Computed values

1. gas-phase dissociative ionization e⁻ + 1-C6H12 → nPr⁺ (rearranged) + allyl + 2 e⁻, parent molecule: 1-hexene, allyl: allyl radical: B2GP-PLYP-D3(BJ)//ωB97X-D3(BJ) (remark: this method's mean absolute error is over its lab check's limit) thermochemical reaction threshold ΔE(0 K) 10.24 eV